{"compound": "IrCo3Te8", "space_group": "C2/m, No. 12", "method": "rVV10", "mean atomic volume [A^3/atom]": 24.4}
{"compound": "AuPb3", "space_group": "I-42m, No. 121", "system": "silicon dopant on a lead site (Si_Pb) (2-fold site), doped with 8.33% silicon", "method": "revTPSS", "average DOS within approximately ±0.4 eV of the Fermi level [states/eV per atom]": 0.462}
{"compound": "MgO2", "space_group": "Pa-3", "system": "Sb substituting for Mg, 1 in 16", "method": "DFT (r2SCAN)", "remark": "doubtful", "substitution energy [eV]": 7.60}
{"compound": "MoCoGa", "space_group": "F-43m, No. 216", "system": "nickel dopant on a cobalt site (Ni_Co), 1 of 8 replaced", "method": "DFT (r2SCAN)", "cell parameter a [Å]": 5.587, "mean distance between the dopant and its 8 nearest neighbours [Å]": 2.435, "ΔV/V (per-atom volumes) [%]": 0.267}